formula & space group & system & method & result \\
\hline
TiAlN2 & I41/amd, tetragonal & C bound to the N vacancy, C next to 3 Al and 3 Ti & r2SCAN & ħω_min of the three C normal modes (frozen host) 81 meV; C LVM energy (middle of 3 modes, fixed host) 86 meV; energy of the highest of the three local vibrational modes of C in a frozen host lattice 89 meV \\
Au & Fm-3m, cubic & interstitial C (C(i)) diffusion, at the highest saddle for diffusion in three dimensions, C next to 3 Au & r2SCAN & lower vibrational energy ħω of C perpendicular to the migration path (host atoms fixed) 67 meV; upper local-mode energy ħω_⊥ of carbon transverse to the path (frozen host) 67 meV \\